crystal; space group; theory; volume [Å³ per atom]
CdMg6O7; No. 166; DFT-r2SCAN; 9.8